Within r²SCANh, Mg2Si [Fm-3m] is found to have a lattice parameter a of 6.330 Å. Experimentally, it has a = 6.338 Å (cubic).